HSE06 gives V_OH defect (one H inside an O vacancy) in a-In-Ga-Zn-O with In:Ga:Zn = 2:3:1 (sample size 24 (sites that can act as electron traps), Fermi level at EC) (remark: a learned potential made the glass; not checked against measurements) a percentage of sites with q = +1 as the lowest-energy charge state of 100 %.
HSE06 (relaxed in HSE06) gives hydrogen interstitial defect in amorphous In-Ga-Zn oxide of metal composition In:Ga:Zn = 1:4:1 (sample size 31 (sites that can act as electron traps), Fermi level at EC) (remark: a learned potential made the glass) a percentage of sites with q = +1 as the lowest-energy charge state of 94 % and a percentage of sites with q = -1 as the lowest-energy charge state of 6 %.
r²SCAN predicts that V_OH defect (one H inside an O vacancy) in a-In-Ga-Zn-O with In:Ga:Zn = 1:2:1 (sample size 24 (sites that can act as electron traps), Fermi level at EC) (remark: a learned potential made the glass; not checked against measurements) has a percentage of sites with q = +1 as the lowest-energy charge state of 96 % and a percentage of sites with q = -1 as the lowest-energy charge state of 4 %.
r²SCAN gives an H at an O vacancy site in amorphous In Ga oxide with In and Ga in the atomic ratio 1:2 (sample size 24 (sites that can act as electron traps), Fermi level at EC) (remark: a learned potential made the glass; not checked against measurements) a percentage of sites with q = +1 as the lowest-energy charge state of 100 %.
HSE06 predicts that hydrogen interstitial defect in amorphous In-Ga-Zn oxide of metal composition In:Ga:Zn = 3:2:1 (sample size 32 (sites that can act as electron traps), Fermi level at EC) (remark: a learned potential made the glass) has a percentage of sites with q = +1 as the lowest-energy charge state of 100 %.
HSE06 (relaxed in HSE06) predicts that an O vacancy holding one H in amorphous In-Ga-Zn oxide (In:Ga:Zn = 3:1:1) (19 sampled sites that can trap electrons, Fermi level at the conduction band minimum) (remark: a learned potential made the glass; not checked against measurements) has a percentage of sites with q = +1 as the lowest-energy charge state of 100 %.
r²SCAN gives H_i in a-In-Ga-O (In:Ga = 2:1) (sample size 32 (sites that can act as electron traps), Fermi level at EC) (remark: a learned potential made the glass) a percentage of sites with q = +1 as the lowest-energy charge state of 100 %.
HSE06 (relaxed in HSE06) gives interstitial H in amorphous In2O3 (23 sampled sites that can trap electrons, Fermi level at the conduction band minimum) (remark: a learned potential made the glass) a percentage of sites with q = +1 as the lowest-energy charge state of 100 %.
HSE06 gives H_i in a-Ga-Zn-O (Ga:Zn = 2:1) (sample size 32 (sites that can act as electron traps), Fermi level at EC) (remark: a learned potential made the glass) a percentage of sites with q = +1 as the lowest-energy charge state of 75 % and a percentage of sites with q = -1 as the lowest-energy charge state of 25 %.
HSE06 gives H_i in a-In-Zn-O (In:Zn = 2:1) (sample size 32 (sites that can act as electron traps), Fermi level at EC) (remark: a learned potential made the glass) a percentage of sites with q = +1 as the lowest-energy charge state of 100 %.
HSE06 (relaxed in HSE06) gives V_OH defect (one H inside an O vacancy) in a-In-Sn-Zn-O with In:Sn:Zn = 3:1:2 (sample size 10 (sites that can act as electron traps), Fermi level at EC) (remark: a learned potential made the glass; not checked against measurements) a percentage of sites with q = +1 as the lowest-energy charge state of 100 %.